| crystal | case | theory | remark | energy above the polar Pca2_1 film [meV per formula unit] |
|---|---|---|---|---|
| monoclinic (P21/c) HfO2 with Lu on 6.25% of the cation sites and compensating vacancies on 1.56% of the O sites | clamped to the polar phase's (001) plane at 0% biaxial strain, in its own lowest orientation, one quasi-random Hf30Lu2O63 cell | DFT-LDA | not checked against measurements | -37.7 |